{"compound": "LuScCl4Br2", "space_group": "C2", "method": "r2SCAN+D3(BJ)", "electron effective mass m* [m0]": 1.73}
{"compound": "(11-20)-oriented NaLuSe2 surface", "space_group": "R-3m, No. 166", "system": "10.0 Å film", "method": "DFT (r2SCAN)", "E_vac − E_VBM [eV]": 4.92}
{"compound": "SrTeO4", "space_group": "C2/c, No. 15", "method": "DFT (PBEsol)", "calculated minimum direct band gap [eV]": 1.542}
{"compound": "Ti2Ni3", "space_group": "Cmcm", "system": "(001) surface, 8.5 Å film", "method": "DFT (r2SCAN)", "average DOS within approximately ±0.2 eV of the Fermi level [states/eV per atom]": 0.773}